First-principles data

- amorphous SiO2 with 4.1 OH per nm², Hf(NO3)4 adsorbed on a full inhibitor layer of (dimethylamino)trimethylsilane (bound by SiMe3(NMe2) + H* → SiC3H9* + C2H7N; 2.8 per nm²), less one molecule per cell,, 1.45 nm² cell: transition-state theory on optB88-vdW//r2SCAN+rVV10 (remark: not checked against measurements; one patch of a glass that a learned potential made; the slab has a lower form; with estimated vibrations) Arrhenius activation energy of molecular desorption (250 °C) 1.12 eV, log10 of the rate constant of molecular desorption in s⁻¹ (150 °C) 6.8, log10 of the rate constant of molecular desorption in s⁻¹ (250 °C) 9.4, log10 of the rate constant of molecular desorption in s⁻¹ (350 °C) 11.1
- clean Ru(0001) surface, HfCl4 adsorbed on a full inhibitor layer of 1,3-dimethylimidazol-2-ylidene (bound by IMe → C5H7N2* + ½ H2; 3.8 per nm²), less one molecule per cell,, 1.57 nm² supercell: transition-state theory on r2SCAN+rVV10 (remark: not checked against measurements; with estimated vibrations) Arrhenius activation energy of molecular desorption (250 °C) 1.52 eV, log10 of the prefactor of molecular desorption in s⁻¹ (250 °C) 17.6, log10 of the rate constant of molecular desorption in s⁻¹ (150 °C) -0.6, log10 of the rate constant of molecular desorption in s⁻¹ (250 °C) 2.9, log10 of the rate constant of molecular desorption in s⁻¹ (350 °C) 5.3
- a-Al2O3 (7.2 OH/nm²), HCOOH adsorbed, 1.11 nm² supercell: transition-state theory on r2SCAN+rVV10 (remark: not checked against measurements; includes a surface proton's move; one patch of a glass that a learned potential made; the slab has a lower form) Arrhenius activation energy of molecular desorption (250 °C) 1.25 eV, log10 of the prefactor of molecular desorption in s⁻¹ (250 °C) 17.6, log10 of the rate constant of molecular desorption in s⁻¹ (150 °C) 2.6, log10 of the rate constant of molecular desorption in s⁻¹ (250 °C) 5.5, log10 of the rate constant of molecular desorption in s⁻¹ (350 °C) 7.4, log10 of the rate constant of molecular desorption in s⁻¹ (450 °C) 8.8
- clean Mo(110) surface, methoxo(methyl)bis(methylcyclopentadienyl)hafnium adsorbed, 1.12 nm² supercell: transition-state theory on r2SCAN+rVV10 (remark: crowded by its periodic images; the adsorbed molecule has a nearly broken bond) Arrhenius activation energy of molecular desorption (250 °C) 2.93 eV, log10 of the prefactor of molecular desorption in s⁻¹ (250 °C) 21.1, log10 of the rate constant of molecular desorption in s⁻¹ (150 °C) -13.9, log10 of the rate constant of molecular desorption in s⁻¹ (250 °C) -7.2, log10 of the rate constant of molecular desorption in s⁻¹ (350 °C) -2.7, log10 of the rate constant of molecular desorption in s⁻¹ (450 °C) 0.6
- clean W(110) surface, bis(ethylcyclopentadienyl)ruthenium adsorbed on a full inhibitor layer of trimethoxy(propyl)silane (bound by Si(nPr)(OMe)3 → SiC5H13O2* + CH2O* + ½ H2; 2.0 per nm²), less one molecule per cell,, 1.48 nm² supercell: transition-state theory on r2SCAN+rVV10 (remark: not checked against measurements; the reference layer relaxed to a lower form; with estimated vibrations) Arrhenius activation energy of molecular desorption (250 °C) 2.12 eV, log10 of the prefactor of molecular desorption in s⁻¹ (250 °C) 18.7, log10 of the rate constant of molecular desorption in s⁻¹ (150 °C) -6.5, log10 of the rate constant of molecular desorption in s⁻¹ (250 °C) -1.7, log10 of the rate constant of molecular desorption in s⁻¹ (350 °C) 1.6
- amorphous Si3N4 with surface densities of 4.3 NH2 and 4.3 NH per nm², bis(ethylbenzene)molybdenum adsorbed on a full inhibitor layer of butanal (bound by butanal → C4H8O*; 0.9 per nm²), 1.16 nm² supercell: transition-state theory on HSE06-D3(BJ)//r2SCAN+rVV10 (remark: not checked against measurements; crowded by its periodic images; one patch of a glass that a learned potential made; the slab has a lower form; with estimated vibrations) Arrhenius activation energy of molecular desorption (250 °C) 1.16 eV, log10 of the rate constant of molecular desorption in s⁻¹ (150 °C) 4.7, log10 of the rate constant of molecular desorption in s⁻¹ (250 °C) 7.3, log10 of the rate constant of molecular desorption in s⁻¹ (350 °C) 9.1
- bare Cu(111), tricarbonyl(trimethylenemethane)ruthenium adsorbed on a full inhibitor layer of methanesulfonic acid (bound by MeSO3H → CH3SO3* + ½ H2; 5.4 per nm²), less one molecule per cell,, 1.48 nm² cell: transition-state theory on optB88-vdW//r2SCAN+rVV10 (remark: not checked against measurements; the reference layer relaxed to a lower form; with estimated vibrations) Arrhenius activation energy of molecular desorption (250 °C) 0.64 eV, log10 of the rate constant of molecular desorption in s⁻¹ (150 °C) 10.0, log10 of the rate constant of molecular desorption in s⁻¹ (250 °C) 11.4, log10 of the rate constant of molecular desorption in s⁻¹ (350 °C) 12.4
- hydroxylated monoclinic HfO2(-111), with 2.3 terminal OH and 2.3 bridging OH per nm², tetrakis(dimethylamido)hafnium adsorbed, 1.31 nm² cell: transition-state theory on HSE06-D3(BJ)//r2SCAN+rVV10 (remark: not checked against measurements) Arrhenius activation energy of molecular desorption (250 °C) 2.98 eV, log10 of the rate constant of molecular desorption in s⁻¹ (150 °C) -10.2, log10 of the rate constant of molecular desorption in s⁻¹ (250 °C) -3.4, log10 of the rate constant of molecular desorption in s⁻¹ (350 °C) 1.2, log10 of the rate constant of molecular desorption in s⁻¹ (450 °C) 4.5
- bare Si0.5Ge0.5(100) in the p(2×2) buckled-dimer reconstruction, B2H6 adsorbed, 1.22 nm² supercell: transition-state theory on HSE06-D3(BJ)//r2SCAN+rVV10 (remark: not checked against measurements; one random arrangement of the alloy) Arrhenius activation energy of molecular desorption (250 °C) 0.41 eV, log10 of the rate constant of molecular desorption in s⁻¹ (150 °C) 10.4, log10 of the rate constant of molecular desorption in s⁻¹ (250 °C) 11.4, log10 of the rate constant of molecular desorption in s⁻¹ (350 °C) 12.0, log10 of the rate constant of molecular desorption in s⁻¹ (450 °C) 12.4
- a-TiO2 (4.1 OH/nm²), tricarbonyl(trimethylenemethane)ruthenium adsorbed on a full inhibitor layer of ethanol (bound by EtOH + OH* → C2H5O* + H2O; 4.1 per nm²), 1.46 nm² supercell: transition-state theory on optB88-vdW//r2SCAN+rVV10 (remark: not checked against measurements; one patch of a glass that a learned potential made; with estimated vibrations) Arrhenius activation energy of molecular desorption (250 °C) 0.73 eV, log10 of the rate constant of molecular desorption in s⁻¹ (150 °C) 8.8, log10 of the rate constant of molecular desorption in s⁻¹ (250 °C) 10.5, log10 of the rate constant of molecular desorption in s⁻¹ (350 °C) 11.6